First-principles data

According to RPBE, a (2 1 0)-oriented surface of ZrMoGe (space group Pnma, no. 62) has an adsorption energy of N by RPBE of -1.65 eV. At the r2SCAN meta-GGA level, Cu7Ag (space group P4/mmm, no. 123) shows a bulk modulus of 152 GPa. At the r2SCAN+U level, monoclinic Fe2(SO4)3 shows a formation energy of -1.60 eV per atom. As measured, Fe2(SO4)3 (P21/c) has a formation enthalpy of -2585.2 kJ/mol (monoclinic, 298.15 K, acid solution calorimetry). According to DFT (PBEsol), Li9AgCd2 (space group P-3m1, no. 164) has a density of 3.18 g/cm³, an energy above competing phases of 5 meV/atom and a states at Fermi level of 0.43 per eV per atom. According to r2SCAN+rVV10, a (3 1 0)-oriented surface of TlNbOI4 (space group C2, no. 5) has a surface energy of 0.26 J/m². According to r2SCANh, ordered Mg0.9375Hg0.0625Ge0.5Si0.5N2 (space group P1, no. 1) has a computed band gap of 3.52 eV. At the r2SCAN meta-GGA level, Ga3SiCN3 (space group Pmn21, no. 31) shows a density of 5.47 g/cm³, an energy above competing phases of 70 meV/atom and a cohesive energy of 4.97 eV/atom. At the r2SCAN meta-GGA level, Ag2BeSnTe4 (space group I-4) shows a volume of 30.3 Å³ per atom.